{"formula": "hydroxylated (101) face of α-cristobalite SiO₂ with 4.9 OH nm⁻² present as single silanols", "case": "those unreacted O-H bonds that were held in place (3 per cell) around the step O-H* + Si(nPr)(OMe)3 → O-Si(OMe)3* + C3H8, 1.6 nm² cell", "xc": "finite-field PBEsol", "remark": "not checked against measurements; the product may have lower forms; each bond is taken as a local mode", "sum of the infrared intensities of their stretching vibrations after the step, for light polarized along the surface normal [km/mol]": 12}
{"formula": "Si(110) with adsorbed H covering the rest of the surface", "case": "those unreacted Ge-H bonds that were held in place (1 per cell) around the step SiH2Cl* → SiH* + HCl(g) (at two bonded surface atoms (Ge-SiH2Cl and Ge-H)), 1.3 nm² cell", "xc": "finite-field PBEsol", "remark": "not checked against measurements; the product may have lower forms; each bond is taken as a local mode", "sum of the infrared intensities of their stretching vibrations after the step, for light polarized along the surface normal [km/mol]": 10}